## CH2CH2CH2CH2CH2 ring adsorbed on Ir(211)
r2SCAN+rVV10//rev-vdW-DF2 results
remark: the same calculation in rev-vdW-DF2 missed its lab check on binding energies
harmonic free energy of adsorption at 10 Pa (200 °C): 0.19 eV
harmonic free energy of adsorption at 10 Pa (300 °C): 0.43 eV
harmonic free energy of adsorption at 10 Pa (400 °C): 0.67 eV